First-principles data

GFN1-xTB (tight binding) gives HfTi3O8 in C222 (+1.5% uniaxial strain along [100]) (remark: doubtful) a hole conductivity effective mass (directional harmonic mean) of 3.749 m_e. DFT-PBEsol gives ScAgO2 in R3m, #160 (remark: doubtful) a hole conductivity effective mass (directional harmonic mean) of 3.200 m_e. rev-vdW-DF2 predicts that Pb4SSe2Te in Pm, #6 has a hole conductivity effective mass (directional harmonic mean) of 0.220 m_e. DFT (r2SCAN) predicts that Ba2LaNbO6 in C2/m, #12 (remark: doubtful) has a hole conductivity effective mass (directional harmonic mean) of 1.725 m_e. SCAN predicts that InAlSb2 in R3m has a hole conductivity effective mass (directional harmonic mean) of 0.089 m_e. DFT-PBE predicts that ScInGa2O6 in Cm, #8 (remark: doubtful) has a hole conductivity effective mass (directional harmonic mean) of 3.944 m_e. WC predicts that Cu2Cd3P10 in R3m, #160 (-0.5% [1-100] uniaxial strain) has a hole conductivity effective mass (directional harmonic mean) of 0.304 m_e. PBE+U predicts that LiCoOSe in R3m, #160 (remark: doubtful) has a hole conductivity effective mass (directional harmonic mean) of 3.714 m_e.